Computed values

* PdNiSn4 (P4/mmm), at 4 GPa: DFT (LDA) cell volume per atom 20 Å³/atom
* tetragonal ordered Ir2NiAl0.5In2.5 (No. 139): HSEsol cell volume per atom 15 Å³/atom